Simulation summary

Task: estimate the PBE0-D3(BJ)//ωB97X-D3(BJ) result for the dissociation of an isolated GaCl$_{2}$(OH$_{2}$) molecule into GaCl(OH$_{2}$) and Cl⁻ upon capture of a free electron (remark: not checked against measurements).
Answer: thermochemical threshold at 0 K -1.14 eV

Q: What does B2GP-PLYP-D3(BJ)//ωB97X-D3(BJ) give for the gas-phase ion-pair process e⁻ + Cu(OAc)$_{2}$ → Cu(OAc)⁺ + OAc⁻ + e⁻ (remark: not checked against measurements)?
A: The thermochemical threshold at 0 K is 9.08 eV.

Task: estimate the B2GP-PLYP-D3(BJ)//ωB97X-D3(BJ) result for H⁺ fragment ion production via e⁻ + GaH$_{2}$F → GaHF + H⁺ + 2e⁻ in the gas phase (remark: not checked against measurements).
Answer: thermochemical threshold at 0 K 16.85 eV

Q: What does ωB97M-V//ωB97X-D3(BJ) give for the gas-phase dissociative ionization e⁻ + SiH3(dmae) → SiH3 + dmae⁺ (rearranged) + 2 e⁻ (dmae: 2-dimethylaminoethoxo) (remark: not checked against measurements)?
A: The thermochemical threshold at 0 K is 9.59 eV.

Q: What does r2SCAN-D4//ωB97X-D3(BJ) give for Br⁺ fragment ion production via e⁻ + NiBr$_{2}$ → NiBr + Br⁺ + 2e⁻ in the gas phase (remark: not checked against measurements)?
A: The thermochemical threshold at 0 K is 15.53 eV.

Q: What does ωB97M-V//ωB97X-D3(BJ) give for dissociative electron ionisation of an isolated MoO$_{2}$Cl$_{2}$(OH$_{2}$) molecule into MoOCl$_{2}$(OH$_{2}$)⁺, atomic oxygen and 2 outgoing electrons (remark: not checked against measurements)?
A: The thermochemical threshold at 0 K is 13.40 eV.

Task: estimate the ωB97M-V//ωB97X-D3(BJ) result for dissociative ionization of gaseous SiF$_{3}$(OAc) by electron impact to give SiF$_{3}$, rearranged OAc⁺ and 2 outgoing electrons (remark: not checked against measurements).
Answer: thermochemical threshold at 0 K 13.09 eV

Q: What does r2SCAN-D4//ωB97X-D3(BJ) give for F⁺ fragment ion production via e⁻ + SbFBr → SbBr + F⁺ + 2e⁻ in the gas phase (remark: not checked against measurements)?
A: The thermochemical threshold at 0 K is 21.87 eV.

Task: estimate the PBE0-D3(BJ)//ωB97X-D3(BJ) result for the gas-phase dissociative electron attachment e⁻ + GeMe2Br → GeMeBr⁻ + CH3 (remark: not checked against measurements).
Answer: thermochemical threshold at 0 K 0.62 eV

Task: estimate the CCSD(T)//ωB97X-D3(BJ) result for the gas-phase ion-pair process e⁻ + Sr(OH)$_{2}$ → Sr(OH)⁺ + OH⁻ + e⁻ (remark: not checked against measurements).
Answer: thermochemical threshold at 0 K 7.80 eV

Task: estimate the CCSD(T)//ωB97X-D3(BJ) result for the gas-phase dissociative ionization e⁻ + GaH3(OMe2) → GaH3⁺ (as loosely held pieces) + Me2O + 2 e⁻ (remark: not checked against measurements).
Answer: thermochemical threshold at 0 K 10.98 eV

Q: What does ωB97M-V//ωB97X-D3(BJ) give for the IrH(CO)$_{2}$⁻ + CO channel of dissociative attachment to IrH(CO)$_{3}$ in the gas phase (remark: not checked against measurements)?
A: The thermochemical threshold at 0 K is 0.35 eV.

Task: estimate the r2SCAN-D4//ωB97X-D3(BJ) result for the gas-phase dissociative ionization e⁻ + SOBr → SO⁺ + Br + 2 e⁻ (remark: not checked against measurements).
Answer: thermochemical threshold at 0 K 12.54 eV

Q: What does ωB97M-V//ωB97X-D3(BJ) give for the gas-phase dissociative electron attachment e⁻ + GaH2(SMe) → GaH(SMe)⁻ + H (remark: not checked against measurements)?
A: The thermochemical threshold at 0 K is 1.61 eV.

Task: estimate the r2SCAN-D4//ωB97X-D3(BJ) result for the gas-phase dissociative electron attachment e⁻ + TiCl3(NH3) → TiCl2(NH3)⁻ + Cl (remark: not checked against measurements; a ground state's spin is unsure).
Answer: thermochemical threshold at 0 K 4.10 eV

Task: estimate the ωB97M-V//ωB97X-D3(BJ) result for the gas-phase dissociative ionization e⁻ + TiCl4(NMe3) → TiCl4 + NMe3⁺ + 2 e⁻ (remark: not checked against measurements).
Answer: thermochemical threshold at 0 K 8.45 eV

Task: estimate the PBE0-D3(BJ)//ωB97X-D3(BJ) result for the dissociation of an isolated SF$_{5}$Cl molecule into SF$_{5}$ and Cl⁻ upon capture of a free electron (remark: not checked against measurements).
Answer: thermochemical threshold at 0 K -1.14 eV

Task: estimate the CCSD(T)//ωB97X-D3(BJ) result for the gas-phase dissociative electron attachment e⁻ + Si(NHtBu) → Si⁻ + NHtBu (remark: not checked against measurements).
Answer: thermochemical threshold at 0 K 2.77 eV

Task: estimate the ωB97M-V//ωB97X-D3(BJ) result for the dissociation of an isolated TaF$_{5}$(OH$_{2}$) molecule into TaF$_{4}$(OH$_{2}$) and F⁻ upon capture of a free electron (remark: not checked against measurements).
Answer: thermochemical threshold at 0 K 2.88 eV

Task: estimate the PBE0-D3(BJ)//ωB97X-D3(BJ) result for the gas-phase ion-pair dissociation e⁻ + GeClBr$_{3}$ → GeClBr$_{2}$⁺ + Br⁻ + e⁻ (remark: not checked against measurements).
Answer: thermochemical threshold at 0 K 8.06 eV

Q: What does PBE0-D3(BJ)//ωB97X-D3(BJ) give for the gas-phase dissociative electron attachment e⁻ + WCp(CO)2(NO) → WCp(CO)2⁻ + NO (remark: not checked against measurements; a ground state's spin is unsure)?
A: The thermochemical threshold at 0 K is 2.49 eV.

Task: estimate the CCSD(T)//ωB97X-D3(BJ) result for the gas-phase dissociative ionization e⁻ + CuBr → Cu⁺ + Br + 2 e⁻ (remark: not checked against measurements; includes a large, rough spin-orbit shift).
Answer: thermochemical threshold at 0 K 11.02 eV

Q: What does B2GP-PLYP-D3(BJ)//ωB97X-D3(BJ) give for the gas-phase dissociative ionization e⁻ + SiCl3(NMe2) → SiCl2(NMe2)⁺ + Cl + 2 e⁻ (remark: not checked against measurements)?
A: The thermochemical threshold at 0 K is 11.24 eV.

Q: What does r2SCAN-D4//ωB97X-D3(BJ) give for the gas-phase ion-pair formation e⁻ + OsO2Cl2 → OsOCl2⁺ + O⁻ + e⁻ (remark: not checked against measurements)?
A: The thermochemical threshold at 0 K is 12.48 eV.

Task: estimate the ωB97M-V//ωB97X-D3(BJ) result for the gas-phase dissociative electron attachment e⁻ + InMe2(OSiH3) → InMe(OSiH3) + CH3⁻ (remark: not checked against measurements).
Answer: thermochemical threshold at 0 K 2.63 eV

Q: What does ωB97M-V//ωB97X-D3(BJ) give for the gas-phase ion-pair formation e⁻ + RuCp(allyl) → RuCp⁺ + allyl⁻ + e⁻ (remark: not checked against measurements)?
A: The thermochemical threshold at 0 K is 9.04 eV.

Q: What does B2GP-PLYP-D3(BJ)//ωB97X-D3(BJ) give for the gas-phase ion-pair formation e⁻ + GeMe3(NEtMe) → GeMe3⁻ + NEtMe⁺ (rearranged) + e⁻ (remark: not checked against measurements)?
A: The thermochemical threshold at 0 K is 7.26 eV.

Q: What does PBE0-D3(BJ)//ωB97X-D3(BJ) give for the gas-phase dissociative electron attachment e⁻ + Al(CH2SiMe3)Cl2 → Al(CH2SiMe3)Cl + Cl⁻ (remark: not checked against measurements)?
A: The thermochemical threshold at 0 K is 1.46 eV.

Task: estimate the PBE0-D3(BJ)//ωB97X-D3(BJ) result for the gas-phase electron-impact dissociative ionization MgF + e⁻ → Mg⁺ + F + 2e⁻ (remark: not checked against measurements).
Answer: thermochemical threshold at 0 K 11.98 eV

Q: What does PBE0-D3(BJ)//ωB97X-D3(BJ) give for the gas-phase DEA pathway from NI$_{2}$ to I plus a NI⁻ ion consisting of weakly bound subunits (remark: not checked against measurements)?
A: The thermochemical threshold at 0 K is -0.02 eV.

Task: estimate the ωB97M-V//ωB97X-D3(BJ) result for the dissociation of an isolated CoHCl$_{2}$ molecule into CoHCl and Cl⁻ upon capture of a free electron (remark: not checked against measurements).
Answer: thermochemical threshold at 0 K -0.94 eV

Q: What does B2GP-PLYP-D3(BJ)//ωB97X-D3(BJ) give for the gas-phase dissociative ionization e⁻ + GaMeI → GaMe⁺ + I + 2 e⁻ (remark: not checked against measurements)?
A: The thermochemical threshold at 0 K is 9.54 eV.